Calculated properties

Within DFT (r2SCAN), a Ga atom (with a share of the trapped electrons; neighbours O at 1.80, 1.83, 1.85 and 1.88 Å; nearest metal Ga at 2.90 Å; 2.29 Å from the defect) at an O vacancy (charge 0; the missing O was bonded to 4 Ga; nearest metals Ga at 2.0 Å, Ga at 2.1 Å, Ga at 2.3 Å, Ga at 2.3 Å and Ga at 3.1 Å) in amorphous Ga2O3 (a-Ga2O3) (remark: such values missed their lab check; a learned potential made the glass) is found to have a quadrupole coupling C_Q of ⁷¹Ga of 14.4 MHz and a field-gradient asymmetry η of 0.76. Within RPBE//rev-vdW-DF2, CO-precovered Mo(321) (7.2 CO per nm²) with adsorbed MoCl5 (in-plane cell area 1.11 nm²) (remark: the same calculation in rev-vdW-DF2 missed its lab check on clean surfaces; the layer rearranges into a higher form than its reference, and a lower one may exist; it may split as it lands) is found to have an adsorption energy (negative if bound) of -2.04 eV. The recoil ejection of Cl from the surface of initially bare TiN(111), ending in Ti, then modified (N replaced by 3 Cl: 3.2 per nm²) (outward normal impulse on an outermost chlorine atom bound to the surface via 3 titanium neighbors, 0.93 nm² simulation cell at 0 K) was studied in DFT (r2SCAN), where its mean length of its Cl-Ti bonds to the surface (before the kick) equals 2.46 Å, its Bader charge of the kicked Cl (before the kick) equals -0.67 e and its mean Bader charge of the Ti bonded to it (before the kick) equals 1.13 e. Within r2SCAN+rVV10, Sb_5 on OH-covered monoclinic HfO2(-111) (terminal OH: 2.3 nm⁻², bridging OH: 2.3 nm⁻²) (most stable structure that is 3D or stands on the surface) is found to have a shortest Sb-Sb distance within the cluster of 2.82 Å, a shortest distance to a surface H atom of 2.90 Å, a net Bader charge on the cluster of 0.15 e, a net Hirshfeld spin moment on the cluster of 0.9 μB and an adhesion energy against the free cluster frozen in this shape (positive if bound) of 1.16 eV. Within r2SCAN with a full core hole, an O atom (neighbours Ga at 1.88 Å (which has 5 O), Zn at 1.98 Å (4 O), In at 2.12 Å (6 O), Ga at 2.22 Å (5 O)) in a-InGaZnO (In:Ga:Zn = 3:2:1) (quenched structure 4, no defects, broadening of 1 eV, energy axis shifted so the ZnO peak matches experiment) (remark: such values missed their lab check; a learned potential made the glass) is found to have an onset of the O K-edge absorption (where the cross-section reaches 0.25 Mb) of 532.49 eV, a centroid of the O K-edge absorption (over 528 to 548 eV) of 538.99 eV, a peak energy of the O K-edge absorption (1st of 2 peaks) of 534.4 eV and a peak energy of the O K-edge absorption (2nd of 2 peaks) of 538.7 eV. Within optB86b-vdW on r2SCAN geometries, vacancy-mediated In diffusion in cubic titanium carbide [Fm-3m] (substitutional on the C site, paired with V_C) (remark: not checked against measurements) is found to have a solute-vacancy binding energy (positive if they attract) of 0.12 eV. Within LAK on r2SCAN geometries, an O atom (bonded to 2 In and 1 Zn; to 3 In and 1 Zn without the defect; 3.30 Å from the defect) at an O vacancy (charge 0; the missing O was bonded to 1 In and 3 Zn; nearest metals In at 1.5 Å, Zn at 1.9 Å, Zn at 2.2 Å, Zn at 2.9 Å and Zn at 3.3 Å) in amorphous In-Zn-O with In:Zn = 1:1 (remark: such values missed their lab check; a learned potential made the glass; the sign means little, as η is near 1) is found to have a quadrupole coupling C_Q of ¹⁷O of -2.90 MHz. Within binary-encounter-Bethe (BEB) theory on G0W0 levels//ωB97X-D3(BJ), gaseous In(acac) (name: (acetylacetonato)indium) (remark: this method missed its lab check) is found to have a peak total electron-impact ionization cross section of 20.4 Å². Within PBEsol ΔSCF on r2SCAN+rVV10 geometries, a surface N atom (bonded to Al, and to Ta of the adsorbate; accepting 2 H bonds from N; level with the adsorbate-free surface's top heavy atom) beside the adsorbed product of the step N-H* + N-Ta(NH2)4* → (N)2Ta(NH2)3* + NH3 (earlier: TaCl5 binds at N-H and loses Cl as HCl, then NH3 replaces the grafted group's Cl with NH2, releasing HCl (four times)) on AlN(10-10) with 1 ML of NH2 on Al and 1 ML of H on N (1 ML = one per top-layer atom of that element) (surface coverage 1.08 nm⁻²) (remark: its lab check passed, but had no case like this; one NH2 had gained or lost an atom beforehand, which the equation doesn't show; the product may have lower forms) is found to have a core-level N 1s binding energy (from the vacuum level of the adsorbate-free surface, calibrated to one measured line) of 400.10 eV and a core-level N 1s binding-energy shift (relative to the substrate's own line) of -0.84 eV. Within r2SCAN+rVV10 on rev-vdW-DF2 geometries, an ordered monolayer of the phosphonic acid C8H19O3P (R-PO(OH)2 → RPO3H* + ½ H2, R = octyl) on theta-TaN(0001) terminated by Ta (remark: this kind of calculation missed its lab check; at one density or more, a head's P has sunk onto the metal, so it's no plain phosphonate; at one density or more, a packing that reacted further is lower, so the layer may not last; at one density or more, a proton has passed between the heads, so the equation gives their average form) is found to have a packing density with the lowest energy per molecule (out of 3.36, 3.84 and 4.48) of 3.84 molecules/nm². A Rh substitutional on Ba (Rh_{Ba}) in rhombohedral barium titanate [R3m] was studied in DFT (r2SCAN) (remark: the spin is unsure), where its unpaired electrons (charge +2) equals 1, its unpaired electrons (charge +1) equals 0.0, its unpaired electrons (charge 0) equals 1, its unpaired electrons (charge -1) equals 0.0, its local moment on the Rh atom (charge +2, in its PAW sphere) equals 0.66 μB and its local moment on the Rh atom (charge 0, in its PAW sphere) equals 0.82 μB. Hf on Al's site next to interstitial H in theta-Al2O3 [C2/m] (charge -1, spin 1/2, on the Al site with 6 O at a mean 1.93 Å, about Cs symmetry, nucleus: O with 3 Al at 1.86 to 1.94 Å and 1 Hf at 2.10 Å, 2.1 Å from the atom with the most spin) was studied in r2SCAN on HSE06 geometries, where its quadrupole coupling eQVzz/h of ¹⁷O equals 1.66 MHz and its net spin on the atom (in its Voronoi cell) equals 0.093 electrons. A Zn atom (bonded to 3 O; to 4 O without the defect; 2.84 Å from the defect) at interstitial H (charge -1; as a hydroxyl; nearest metals Zn at 2.5 Å, Zn at 2.6 Å, Ga at 2.7 Å, Zn at 2.7 Å and Ga at 2.7 Å) in amorphous Ga-Zn oxide (Ga:Zn = 1:2) was studied in DFT (r2SCAN) (remark: not checked against measurements; a learned potential made the glass; metals trap two of the electrons, and in HSE06 such forms are almost never as stable as charge +1; includes a lasting rearrangement of the glass; without the cell's charged background, about 0.2 eV higher per unit of positive charge; with the core hole its sign may differ), where its initial-state Zn 1s binding-energy shift (relative to its element's mean in the defect-free film) equals 0.24 eV and its initial-state Zn 1s binding-energy shift (relative to the same atom without the defect) equals 0.22 eV. The reaction NH3(g) → NH2* + H* (dissociative adsorption; NH2 goes to the Ga atom and H to the N atom) at two bonded surface atoms (bare Ga and bare N) on clean GaN:Mg (10-10) (one Mg on the closest like outermost-layer site not bonded to the site of interest) (A = 1.32 nm² per surface cell) was studied in transition-state theory on RPBE//r2SCAN+rVV10 (remark: r2SCAN+rVV10 missed its lab check on barriers), where its log10 of the rate of crossing the barrier in s⁻¹ (from the gas at 1 Torr, per free site, 1100 °C) equals 3.1. Ni(CH2CHCH)Cp adsorbed on Ni/Si-terminated NiSi(010) (axes b < a < c) was studied in optB88-vdW//rev-vdW-DF2 (remark: the same calculation in rev-vdW-DF2 missed its lab check; an adsorbate's ring lies on the surface, and has nearly left its metal), where its formation energy (against Ni(s), CH4(g) and H2(g)) equals 7.11 eV. Within LAK on r2SCAN geometries, a Zn atom (bonded to 4 O; 3.75 Å from the defect) at an O vacancy holding one H (charge -1; as H on metal; the missing O was bonded to 4 Zn; nearest metals Zn at 1.6 Å, Zn at 1.7 Å, Zn at 1.7 Å, Zn at 2.2 Å and Zn at 3.5 Å) in amorphous Ga-Zn-O with Ga:Zn = 1:5 (remark: such values missed their lab check; a learned potential made the glass; metals trap two of the electrons, and in HSE06 such forms are almost never as stable as charge +1) is found to have a quadrupole coupling C_Q of ⁶⁷Zn of 20.7 MHz. polar orthorhombic (Pca21) ZrO2 with In on 6.25% of the cation sites and compensating vacancies on 1.56% of the O sites ((001) film, 0% biaxial strain, Zr30In2O63 SQS cell, homogeneous polarization switching with polar and spacer layers interchanged) was studied in r2SCAN+rVV10 (remark: this method missed its lab check; real films switch at far lower fields), where its intrinsic coercive field from the path's steepest slope (forward) equals 8.0 MV/cm and its intrinsic coercive field from the path's steepest slope (backward) equals 7.7 MV/cm. The reaction SiCl3* + H* → SiCl2* + HCl(g) (elimination from an adsorbed fragment; the group's Cl leaves with the other site's H) at two bonded surface atoms (Ge-SiCl3 and Ge-H) on otherwise hydrogen-terminated Ge(110) surface (A = 1.36 nm² per surface cell) was studied in r2SCAN+rVV10, where its zero-point correction to the activation barrier equals -0.09 eV. Within DFT (r2SCAN), the Si-Si pair (Si_{Ga}–Si_{Ga}) in zinc blende gallium phosphide (most stable configuration of each charge state) (remark: the pair may not be bound; not checked against measurements) is found to have a lowest principal value of the elastic dipole (positive if it expands the crystal) (charge +2, Fermi level at the valence band top) of -2.5 eV, a middle principal value of the elastic dipole (positive if it expands the crystal) (charge +2, Fermi level at the valence band top) of -2.3 eV and a highest principal value of the elastic dipole (positive if it expands the crystal) (charge +2, Fermi level at the valence band top) of -2.1 eV. Within rev-vdW-DF2, one Pt solute atom at a substitutional site 1.7 Å under the FM Ni(100) surface is found to have a height of Pt above the clean surface's top atoms of -1.62 Å, a displacement of Pt from the lattice site of 0.07 Å, a distance from Pt to the nearest Ni of 2.50 Å, a Bader charge of Pt of -0.51 e, a change in the slab's magnetic moment of -0.3 μB and a largest displacement of a host atom of 0.12 Å. Within DFT-LDA, rutile TiO2 with 1 Al for Ti and 1 interstitial H in 8 formula units (lowest arrangement found, (101) film clamped to the lattice of SnO2, space group P1, the ideal rutile cell's axes) (remark: not checked against measurements; for one orientation of the dopants; the film keeps a shear from its dopants' order) is found to have a lattice constant a of 4.793 Å, a lattice constant b of 4.647 Å and a lattice constant c of 2.889 Å. Within transition-state theory on rev-vdW-DF2//r2SCAN+rVV10, the reaction O-H* + WF6 → O-WF5* + HF (first ligand exchange) on α-cristobalite SiO2(101) with 2.4 OTMS and 2.4 OH per nm² (in-plane supercell area of 1.63 nm²) (remark: r2SCAN+rVV10 missed its lab check on barriers) is found to have a log10 of the rate of crossing the barrier in s⁻¹ (from the gas at 1 Torr, per free site, 100 °C) of -10.2, a log10 of the rate of crossing the barrier in s⁻¹ (from the gas at 1 Torr, per free site, 200 °C) of -8.0, a log10 of the rate of crossing the barrier in s⁻¹ (from the gas at 1 Torr, per free site, 300 °C) of -6.5, a log10 of the rate of crossing the barrier in s⁻¹ (from the gas at 1 Torr, per free site, 400 °C) of -5.4, a log10 of the rate constant of crossing the barrier in s⁻¹ (from the adsorbed state, 100 °C) of -1.3 and a log10 of the rate constant of crossing the barrier in s⁻¹ (from the adsorbed state, 200 °C) of 1.4. An ordered monolayer of the alcohol C18H38O (R-OH → RO* + ½ H2, R = octadecyl) on bare Pt(111) (3.75 molecules per nm², 1 per cell) was studied in r2SCAN+rVV10 on rev-vdW-DF2 geometries (remark: not checked against measurements), where its reaction energy per molecule (from the uncoated surface and the gas, negative if favourable) equals -1.24 eV and its work function of the uncoated surface equals 5.84 eV. A Cl atom (in Cl4W; bonded to W; one of 2 alike) of the adsorbed product of the step WCl5 → WCl4* + Cl* on bare Al(111) (coverage 0.91 per nm²) was studied in r2SCAN ΔSCF on r2SCAN+rVV10 geometries (remark: its lab check passed, but had no case like this; the product may have lower forms), where its core-level Cl 2p3/2 binding energy (from the Fermi level, calibrated to one measured line) equals 198.14 eV. Within r2SCAN with HSE06 band edges, Ru in an interstitial position (Ru_{i}) in orthorhombic ZnMgO2 [Pmc2_1] (ordered alloy, under the most favorable growth conditions for the defect, Δμ_Ru = 0 eV relative to the elemental phase) (remark: a lower state may be missing; an unsure finite-size correction; not checked against measurements) is found to have a formation energy with Fermi level at valence band top (charge +4) of -1.36 eV, a formation energy with Fermi level at valence band top (charge +3) of -0.90 eV, a formation energy with Fermi level at valence band top (charge +2) of 0.28 eV and a formation energy with Fermi level in mid gap of 4.14 eV. Within r2SCAN ΔSCF, the O atom (of those within 4 Å) whose 1s level changes most at interstitial H (charge -1) in amorphous In-Ga oxide (In:Ga = 1:1) (remark: not checked against measurements; a learned potential made the glass; without the cell's charged background, about 0.2 eV higher per unit of positive charge; some sites include a lasting rearrangement of the glass; most sites probably have a lower form) is found to have a core-level O 1s binding-energy shift (relative to its element's mean in the defect-free film, mean over the 5 sites where it's bonded to 3 In and 1 Ga) of -0.38 eV and a core-level O 1s binding-energy shift (relative to its element's mean in the defect-free film, mean over the 11 sites where it's bonded to 1 In and 2 Ga) of -0.21 eV. tetragonal P42/nmc Hf0.5Zr0.5O2 with Y and P substituting 6.25% and 6.25% of the cations, respectively (zero stress, one Hf14Zr14Y2P2O64 special quasirandom structure (SQS)) was studied in DFT (PBEsol) (remark: not checked against measurements; the tetragonal cell is distorted, and is tetragonal only on average), where its shortest edge of the pseudocubic cell equals 5.071 Å, its middle edge of the pseudocubic cell equals 5.102 Å and its longest edge of the pseudocubic cell equals 5.178 Å. Within r2SCAN+rVV10, a 2-atom palladium cluster supported on β-Si3N4(10-10) bearing 4.5 NH2 and 4.5 NH per square nanometre (most stable structure that is 3D or stands on the surface) is found to have a shortest Pd-Pd distance within the cluster of 2.50 Å, a shortest distance to a surface N atom of 2.04 Å, a net Bader charge on the cluster of -0.20 e, a net Hirshfeld spin moment on the cluster of 0.0 μB and an adhesion energy against the free cluster frozen in this shape (positive if bound) of 2.29 eV. Within hybrid DFT (HSE06), Sn on Mg's site in MgO [Fm-3m] (net spin 0 μB at charge +2 and 1 μB at charge +1) (remark: one charge is never the lowest (negative U); from an extrapolated curve; such values missed their lab check) is found to have a relaxation energy (charge +1, from the geometry of charge +2) of 1.50 eV and a Huang Rhys factor (charge +1, from the geometry of charge +2) of 19. Within ωB97X-D3(BJ), the gas-phase ligand-exchange reaction SiHCl(CH3)2 + SiH4 → SiH2ClCH3 + SiH3CH3 is found to have a reaction entropy at 298 K and 1 bar of 13.7 J/(mol K) and a zero-point contribution to the reaction enthalpy of 2.9 kJ/mol. Within DFT (r2SCAN), Zr [P63/mmc] (in shear on (10-10) along [-12-10], other stresses relaxed) is found to have a true shear stress (at 8.8% shear strain) of 3.04 GPa, a true shear stress (at 9.6% shear strain) of 2.93 GPa, a true shear stress (at 10.5% shear strain) of 2.65 GPa and a true shear stress (at 14% shear strain) of 1.91 GPa. C diffusion along the coherent interface of Rh(111) with Ru(0001) (CSL-type match of 1:1 surface cells, in-plane rotation 0°, Ru strain -0.6% and -0.6%) was studied in RPBE (remark: the same calculation in r2SCAN missed its lab check; an idealized interface), where its energy of the substitutional C above the most stable state of C there equals 1.30 eV and its energy of the interstitial C above the most stable state of C there equals 0.00 eV.